First-principles data

At the TPSS level, lead mercury sulfide (Pb4HgS5) (space group I-4m2) shows a calculated smallest direct gap of 1.210 eV.
According to TPSS, Pt3TeSe5 (space group P3m1) has a density of states within about 0.2 eV of the Fermi level of 0.315 states/eV per atom.